First-principles data

Crystal; Symmetry; Case; Theory; Remark; Result
Ta4FeP; #124; -1.2% (001) biaxial strain; PBEsol+DMFT; -; "max. long-lived d moment (PM state) 0.183 μB; highest instantaneous on-site magnetic moment of the d electrons 1.716 μB; mass enhancement factor 1.071"
chalcopyrite cadmium tin diphosphide; #122; (001) plane strained biaxially by +3%, remaining dimensions unchanged; DFT-HSE06; -; "mean nearest-neighbour distance 2.579 angstrom; shortest Cd nearest-neighbour distance 2.646 angstrom; first-shell Cd bond distance (max.) 2.646 angstrom"
ReRuFeAl; F-43m; on the lattice of MnRuFeAl; DFT-PBEsol; -; magnetic moment 0.38 μ_B/atom
Ca4Ag3Ge; #166; pressure: 3 GPa; DFT-r2SCAN; -; theoretical band gap 0.00 eV
AuCu3Sn4; #164; -1% strain applied along the [11-20] axis; DFT-r2SCAN; -; "average DOS within approximately ±0.2 eV of the Fermi level 0.311 states/eV per atom; E_strained − E_unstrained 0.349 meV atom⁻¹; uniaxial stress σ (positive in tension) -0.625 GPa"
Cd4S3Te; #65; -; DFT-r2SCAN; -; V/N 22.3 Å^3/atom
HgTa2O6; #136; +3% (001) biaxial strain; TM; -; theoretical band gap 2.17 eV
TiNbRh6Pb4; #65; -; DFT-PBEsol; -; bulk elastic modulus 155 GPa
Ba3NiO4; #167; +2% strain applied along the [0001] axis; DFT-PBEsol; -; "maximum spin magnetic moment on a single atom 1.243 μB; E_strained − E_unstrained 1.626 meV atom⁻¹; uniaxial stress σ (positive in tension) 1.596 GPa"
lithium metaantimonate (LiSbO3); #167; -; DFT-PBEsol; -; "Voigt–Reuss–Hill shear modulus 100.1 GPa; Hill Young's modulus EH 246.6 GPa; elastic constant C11 286.3 GPa; elastic constant C12 79.93 GPa; elastic constant C13 98.65 GPa"
Hf3Se2Te4; #164; -; HSE06+D3(BJ); -; ΔEf -1.16 eV atom⁻¹
ZrPd3Ge2Si2; #6; -; MACE-MPA-0 (machine-learned potential); doubtful: it relaxed to a cell whose proportions differ from the given one's by over 8%; V/N 16.6 Å^3/atom